Computed values

| Formula | Space group | Method | Magnetic moment [μ_B/atom] |
|---|---|---|---|
| MnMoN2 | No. 57 | r2SCAN | 0.00 |